Calculated properties

amorphous gallium zinc oxide with an atomic Ga:Zn ratio of 5:1, Ga atom (neighbours O at 1.85, 1.86, 1.89, 1.94 and 2.25 Å; nearest metal Ga at 2.91 Å), undefected host, quenched structure no. 5 by r²SCAN (remark: not checked against measurements; a learned potential made the glass) → initial-state Ga 1s binding-energy shift (relative to its element's mean in the defect-free film) 0.09 eV